Computed values

[rev-vdW-DF2//r2SCAN+rVV10] amorphous SiO2 with 4.1 OH per nm², reaction O-H* + HfCl4 → O-HfCl3* + HCl at a full inhibitor layer of butyltrihydroxysilane (bound by Si(nBu)(OH)3 + H* → SiC4H11O2* + H2O; 2.8 per nm²), 1.45 nm² cell (remark: not checked against measurements; one patch of a glass that a learned potential made; the slab has a lower form): apparent activation energy relative to the separated reactants = -0.10 eV, activation energy from the adsorbed state = 1.24 eV, change in transition-state energy due to the inhibitor (inhibited − uninhibited, most favorable site on each) = 0.37 eV, ΔE_rxn (separated reactants → adsorbed products) = -0.22 eV, energy of the separated products relative to the separated reactants = -0.06 eV